NdB3O6 (C2/c, #15) | r²SCAN | largest spin moment on one atom: 2.667 μB
AgMnO2 (C2/m, #12) | SCAN+rVV10 (remark: not the ground state) | largest spin moment on one atom: 3.695 μB
V2AgO6(110) (P-1, #2), 9.9 Å slab | HISS | largest spin moment on one atom: 0.609 μB
Ni4ZnO5 (Immm, #71) | HSE06 (remark: not the ground state) | largest spin moment on one atom: 1.759 μB